Computed values

Q: What does PET-OMat-S (machine-learned potential) give for TiSiC$_2$ (P6$_3$mc, #186) (uniaxial strain ∥ [0001]: +1.5%)?
A: The energy relative to the unstrained cell is 2.633 meV/atom and the uniaxial stress, positive in tension is 4.629 GPa.

Task: estimate the PET-OMAD-S (machine-learned potential) result for HfZrO$_4$ (Pc, #7) ((001) plane strained biaxially by +0.8%).
Answer: energy relative to the unstrained cell 1.759 meV/atom and mean in-plane stress, positive in tension 3.295 GPa

Q: What does PET-MAD-S 1.6 (machine-learned potential) give for RuNiAl$_2$ (P4/mmm, #123) ((110) plane strained biaxially by -1%)?
A: The energy relative to the unstrained cell is 3.181 meV/atom and the mean in-plane stress, positive in tension is -4.140 GPa.

Task: estimate the Tersoff (force field) result for wurtzite SiGe ((0001) plane strained biaxially by +3.6%).
Answer: energy relative to the unstrained cell 32.35 meV/atom and mean in-plane stress, positive in tension 6.386 GPa

Task: estimate the PBE result for InGaSb$_2$ (P3m1, #156) (uniaxial strain ∥ [11$\bar{2}$0]: -3%).
Answer: energy relative to the unstrained cell 6.027 meV/atom and uniaxial stress, positive in tension -1.982 GPa

Q: What does PBEsol give for Mg4ZrTiO8 (C2/m) (+3% uniaxial strain along [001])?
A: The energy relative to the unstrained cell is 7.438 meV/atom and the uniaxial stress, positive in tension is 7.138 GPa.

Q: What does PBE give for LaYNb$_2$O$_8$ (C2, #5) (uniaxial strain ∥ [010]: -1%)?
A: The energy relative to the unstrained cell is 0.567 meV/atom and the uniaxial stress, positive in tension is -1.382 GPa.

Q: What does Stillinger-Weber (force field) give for CdHgSe$_2$ (P$\bar{4}$m2, #115) ((001) plane strained biaxially by +0.5%)?
A: The energy relative to the unstrained cell is 0.335 meV/atom and the mean in-plane stress, positive in tension is 0.383 GPa.

Task: estimate the r2SCAN result for BaSrHfTiO$_6$ (P4/nmm, #129) ((001) plane strained biaxially by -2.25%).
Answer: energy relative to the unstrained cell 17.38 meV/atom and mean in-plane stress, positive in tension -9.716 GPa

Q: What does PBE give for LuSc$_3$Ga$_2$Al$_2$O$_{12}$ (R3, #146) (uniaxial strain ∥ [0001]: +1.2%)?
A: The energy relative to the unstrained cell is 0.914 meV/atom and the uniaxial stress, positive in tension is 2.297 GPa.

Task: estimate the GFN1-xTB (tight binding) result for Ga$_2$PAs (P3m1, #156) ((10$\bar{1}$0) plane strained biaxially by -1%).
Answer: energy relative to the unstrained cell 1.874 meV/atom and mean in-plane stress, positive in tension -1.321 GPa

Q: What does PET-OMat-S (machine-learned potential) give for Co3Ni3Cd2N2 (Pmmm) (+3% uniaxial strain along [100])?
A: The energy relative to the unstrained cell is 6.651 meV/atom and the uniaxial stress, positive in tension is 6.094 GPa.

Q: What does LDA give for HgZnTe$_2$ (P3m1, #156) ((0001) plane strained biaxially by -1.5%)?
A: The energy relative to the unstrained cell is 3.767 meV/atom and the mean in-plane stress, positive in tension is -1.326 GPa.

Task: estimate the MACE-MPA-0 (machine-learned potential) result for Ca$_2$Au$_2$Pb (P4/mbm, #127) (+2% axial strain along [110] at fixed cross-section).
Answer: energy relative to the unstrained cell 2.198 meV/atom and uniaxial stress, positive in tension 1.334 GPa

Q: What does PET-OMAD-S (machine-learned potential) give for WZ InAs ((0001) plane strained biaxially by -3%)?
A: The energy relative to the unstrained cell is 18.12 meV/atom and the mean in-plane stress, positive in tension is -3.615 GPa.

Task: estimate the LDA result for β-SnSe (Cmcm, #63) ((010) in-plane biaxial strain of +2%, no out-of-plane cell relaxation).
Answer: energy relative to the unstrained cell 9.165 meV/atom and mean in-plane stress, positive in tension 2.756 GPa

Q: What does r2SCAN+D3(BJ) give for Hf$_2$ZrTiSe$_8$ (P$\bar{3}$m1, #164) ((0001) plane strained biaxially by +2.4%)?
A: The energy relative to the unstrained cell is 11.81 meV/atom and the mean in-plane stress, positive in tension is 3.180 GPa.

Task: estimate the GFN1-xTB (tight binding) result for an ultrathin sheet of PtSSe (in-plane strain: +2%, biaxial).
Answer: energy relative to the unstrained cell 6.785 meV/atom and mean in-plane stress, positive in tension 1.380 N/m

Q: What does PET-OMAD-S (machine-learned potential) give for TiGeSi$_2$N$_4$O$_2$ (P1, #1) (uniaxial strain ∥ [010]: -1%)?
A: The energy relative to the unstrained cell is 0.564 meV/atom and the uniaxial stress, positive in tension is -1.406 GPa.

Q: What does PBE give for K$_3$Ta$_2$NbO$_9$ (P4/mmm, #123) (strained +6.75% in shear between [100] and [001])?
A: The energy relative to the unstrained cell is 18.71 meV/atom and the shear stress is 6.904 GPa.

Q: What does rigid-ion Morse (force field) give for MgZnO$_2$ (R3m, #160) ((0001) plane strained biaxially by +1.6%)?
A: The energy relative to the unstrained cell is 4.338 meV/atom and the mean in-plane stress, positive in tension is 3.605 GPa.

Q: What does PBE give for Li$_2$AgAl$_3$O$_6$ (C2/m, #12) ((001) in-plane biaxial strain of -2.4%, no out-of-plane cell relaxation)?
A: The energy relative to the unstrained cell is 12.09 meV/atom and the mean in-plane stress, positive in tension is -8.516 GPa.

Q: What does PBEsol give for In$_2$Ga$_3$AlAs$_6$ (Cm, #8) (uniaxial strain ∥ [100]: -2%)?
A: The energy relative to the unstrained cell is 3.418 meV/atom and the uniaxial stress, positive in tension is -2.184 GPa.

Q: What does r2SCAN give for HfTiZr2O8 (I-42m) (+2.25% biaxial strain in the (001) plane)?
A: The energy relative to the unstrained cell is 17.52 meV/atom and the mean in-plane stress, positive in tension is 10.98 GPa.